[r2SCAN+rVV10] Pnma Ca2GeO4(100) on I4/mmm SrO2(001): work of separation = 0.704 J m-2, shortest nearest-neighbour distance across the interface = 2.19 Å, interface dipole Δ = -0.568 eV
[r2SCAN+rVV10] AgCl(100) (Fm-3m)/BeTe(100) (F-43m) interface, lattice match 2: work of separation = 1.12 J m-2, shortest nearest-neighbour distance across the interface = 2.14 Å, interface dipole Δ = -1.94 eV
[r2SCAN with HSE06 band edges] Au on BeTe(001) (remark: this method failed a lab check: a barrier's change between two contacts on one III–V crystal; this method failed a lab check: a barrier's change between two nitrides or other such compounds on Si or Ge): Schottky barrier height for electrons = 1.86 eV, Schottky barrier height for holes = 0.551 eV
[r2SCAN+rVV10 with HSE06 band edges] NaCl(100) (Fm-3m)/Bi2In4S9(101) (P21/m) heterointerface, lattice match 2: band offset VBM(film) − VBM(substrate) = -1.84 eV, band offset CBM(film) − CBM(substrate) = 2.54 eV
[r2SCAN+rVV10] PbSe(100) (Fm-3m)/Ge(100) (Fd-3m) interface: work of separation = 0.742 J m-2, shortest nearest-neighbour distance across the interface = 2.45 Å, interface dipole Δ = -0.265 eV
[r2SCAN+rVV10 with HSE06 band edges] MgO(100) (Fm-3m)/Cu2O(110) (Pn-3m) heterointerface: band offset VBM(film) − VBM(substrate) = -1.13 eV, band offset CBM(film) − CBM(substrate) = 3.61 eV
[r2SCAN+rVV10 with HSE06 band edges] SrO(100) (Fm-3m)/RbLaO2(10-14) (R-3m) heterointerface: band offset VBM(film) − VBM(substrate) = 0.188 eV, band offset CBM(film) − CBM(substrate) = 0.217 eV
[r2SCAN+rVV10] Bi2O2Se(101) (I4/mmm)/YCuS2(100) (Pnma) interface: work of separation = 0.832 J m-2, shortest nearest-neighbour distance across the interface = 2.17 Å, interface dipole Δ = -1.97 eV
[r2SCAN+rVV10] Ti(0001) on LiF(110) (rock salt structure): interfacial distance = 2.35 Å
[r2SCAN] Be3ZnLi2B2O8 (space group P-4): modulus of rigidity = 111 GPa, Young's modulus of elasticity = 280 GPa
[r2SCAN] Be2Ni2CoHo (space group Cmmm): formation enthalpy = -0.4 eV/atom
[r2SCAN+rVV10 with HSE06 band edges] MgGeP2(001) (I-42d)/BaSiO3(001) (P212121) heterointerface: band offset VBM(film) − VBM(substrate) = 3.02 eV, band offset CBM(film) − CBM(substrate) = -1.36 eV
[r2SCAN] Mg2Pd8P (space group P4/mmm): bulk modulus B = 153 GPa
[r2SCAN] Cr3Ti2Ge (space group P63/mmc): magnetic moment = 0.0 Bohr magnetons per atom
[r2SCAN] HfB2 on ZnS(110): interface energy = 1.40 J m-2
[r2SCAN+rVV10 with HSE06 band edges] TiTe2(0001) (P-3m1)/BaS(100) (Fm-3m) interface (remark: this method failed a lab check: a barrier's change between two metals on one substrate): Schottky barrier height for electrons = 2.37 eV, Schottky barrier height for holes = 0.696 eV
[r2SCAN+rVV10] LiCl(100) (Fm-3m)/KInTe2(100) (I4/mcm) interface, lattice match 2: work of separation = 0.174 J m-2, shortest nearest-neighbour distance across the interface = 3.05 Å, interface dipole Δ = -0.182 eV
[r2SCAN+rVV10 with HSE06 band edges] PtO2/TeO2 heterobilayer: band offset CBM(top layer) − CBM(bottom layer) = -1.76 eV
[r2SCAN+rVV10] RbCl(100) (Fm-3m)/KCl(100) (Fm-3m) interface: work of separation = 0.387 J m-2, shortest nearest-neighbour distance across the interface = 3.18 Å, interface dipole Δ = -0.150 eV
[r2SCAN+rVV10] Ti2AlN(0001) (P63/mmc)/AlN(0001)A (P63mc) interface, lattice match 3: shortest nearest-neighbour distance across the interface = 1.98 Å, interface dipole Δ = -0.220 eV
[r2SCAN] Mn2Fe3Ge (space group P63/mmc) (remark: the magnetic order is undecided): magnetic moment = 2.4 Bohr magnetons per atom
[r2SCAN+rVV10] GaAs(110) (F-43m)/CuGaSe2(110) (I-42d) interface: work of separation = 1.36 J m-2, shortest nearest-neighbour distance across the interface = 2.33 Å, interface dipole Δ = -0.120 eV
[a dielectric-dependent hybrid+SOC] β-Al0.25Ga1.75O3/β-Al1.5In0.5O3 grown on β-Al0.75Ga1.25O3(−201): band offset CBM(second layer) − CBM(first layer) = 0.706 eV, calculated bandgap of the first layer = 5.42 eV, calculated bandgap of the second layer = 6.09 eV
[r2SCAN+rVV10 with HSE06 band edges] In(101)/1L MoTe2 (remark: this method failed a lab check: a barrier's change between two contacts, against spectra): Schottky barrier height for electrons = 0.373 eV, Schottky barrier height for holes = 1.00 eV
[r2SCAN+rVV10] MoO3(100) (Pnma)/Al2O3(11-23) (R-3c) interface: work of separation = 0.797 J m-2, shortest nearest-neighbour distance across the interface = 1.83 Å, interface dipole Δ = 0.586 eV
[r2SCAN+rVV10 with HSE06 band edges] NaCl(100) (Fm-3m)/Ca2SnO4(010) (Pbam) heterointerface, lattice match 3: band offset VBM(film) − VBM(substrate) = -0.698 eV, band offset CBM(film) − CBM(substrate) = 1.51 eV
[r2SCAN+rVV10 with HSE06 band edges] LiH(100) (Fm-3m)/CaHI(001) (P4/nmm) heterointerface: band offset VBM(film) − VBM(substrate) = 1.36 eV, band offset CBM(film) − CBM(substrate) = 1.41 eV
[r2SCAN+rVV10] HgCdTe2(100) (P-4m2) [zincblende (110)]/IrP3(110) (Im-3) interface: work of separation = 1.02 J m-2, shortest nearest-neighbour distance across the interface = 2.50 Å
[r2SCAN+rVV10] NiAl(110) (Pm-3m)/CaBr2(110) (Pnnm) interface: shortest nearest-neighbour distance across the interface = 2.77 Å, interface dipole Δ = 0.402 eV
[r2SCAN+rVV10] film of Cd(0001) on CaWO4(001): interfacial distance = 2.77 Å
[r2SCAN+rVV10 with HSE06 band edges] SnO2(101) (P42/mnm)/SrGa4O7(100) (C2/c) heterointerface: band offset VBM(film) − VBM(substrate) = -0.578 eV, band offset CBM(film) − CBM(substrate) = -2.10 eV
[r2SCAN] LaY2BiTa2O12 (space group P2/c): modulus of rigidity = 61 GPa, Young's modulus of elasticity = 160 GPa